At the transition-state theory on HSE06-D3(BJ)//r2SCAN+rVV10 with a ωB97M-V cluster correction level, the etch step (*O)3SiF + HF(g) → (*O)2SiF2 + *OH (HF breaking the Si-O back bond) on amorphous SiO2 surface with 1.4 free OH/nm² (Si site with initial bond lengths Si-F 1.58 Å and Si-O 1.62, 1.64, 1.66 Å, breaking the 1.66 Å bond, 1.45 nm² cell) (remark: r2SCAN+rVV10 missed its lab check on barriers; one patch of a glass that a learned potential made; one site of one small amorphous model; the surface is metastable, as it has a lower form) shows a log10 of the elementary-step rate per free surface site in s⁻¹ from the gas at p = 1 Torr and T = 25 °C of -5.4, a log10 of the elementary-step rate per free surface site in s⁻¹ from the gas at p = 1 Torr and T = 250 °C of -2.1, a log10 of the elementary-step rate per free surface site in s⁻¹ from the gas at p = 1 Torr and T = 600 °C of -0.2, a log base 10 of the per-second reaction rate constant of the adsorbed species at 25 °C of -1.7, a log base 10 of the per-second reaction rate constant of the adsorbed species at 250 °C of 4.1 and a log base 10 of the per-second reaction rate constant of the adsorbed species at 600 °C of 7.2. At the transition-state theory on HSE06-D3(BJ)//r2SCAN+rVV10 level, the etch step (*Ge)2(*GeH)SiF + HF(g) → (*Ge)2SiF2 + *GeH2 (HF breaking the Si-Ge dimer bond; Ge in place of three of the site's Si neighbours) on Si(100)-(2×1), with one H on each dimer atom (1.18 nm² cell) (remark: r2SCAN+rVV10 missed its lab check on barriers) shows a log10 of the gas-surface reaction rate per open site in s⁻¹ at 1 Torr and 25 °C, gas phase as the initial state of -16.1, a log10 of the gas-surface reaction rate per open site in s⁻¹ at 1 Torr and 250 °C, gas phase as the initial state of -7.8, a log10 of the gas-surface reaction rate per open site in s⁻¹ at 1 Torr and 600 °C, gas phase as the initial state of -3.3, a log10 of the kinetic constant in s⁻¹ for the adsorbed molecule passing over the barrier at 25 °C of -10.5 and a log10 of the kinetic constant in s⁻¹ for the adsorbed molecule passing over the barrier at 250 °C of -0.7.